Within HSE06, LaBaP2O8 in P-3m1 is found to have a theoretical energy gap of 0.00 eV.
Within PBEsol, Ca2Co3Au in R-3m is found to have a bulk modulus B0 of 104 GPa.
Within r²SCAN, WTa6 in C2/m is found to have a lattice constant a of 10.42 Å, a b lattice parameter of 3.267 Å, a c lattice constant of 7.383 Å, a density of 16.95 g/cm³, a mean nearest-neighbour distance of 2.801 Å and a β angle of the conventional unit cell of 98.21 degrees.
AlMn3Ta2 in Cmmm was studied in PBEsol, where its V/N equals 13.4 Å3/atom.
Within PBEsol, CoPd3Pt3 in R3m (on the lattice of CoPd3Ni3) is found to have a DOS within ~0.2 eV of EF of 1.284 states/eV per atom, a spin polarisation in the vicinity of the Fermi level of -0.69 % and a maximum atom-resolved spin moment of 1.742 μ_B.
C10H4I2N4S4 in P21/c was studied in r2SCAN+D3(BJ) (remark: doubtful: it relaxed to a cell whose proportions differ from the given one's by over 8%), where its ΔHf equals 0.15 eV atom⁻¹.
AlBiCl6 in R-3 was studied in SevenNet-0 (machine-learned potential), where its polycrystalline shear modulus in the Voigt-Reuss-Hill approximation equals 15.68 GPa, its Young's modulus (Voigt–Reuss–Hill average) equals 37.31 GPa, its c11 equals 36.51 GPa, its c12 equals 2.61 GPa, its c13 equals 15.38 GPa and its c33 equals 49.23 GPa.
Within r²SCAN, RuGe2 in P4/mmm is found to have a θD^el of 393.2 K.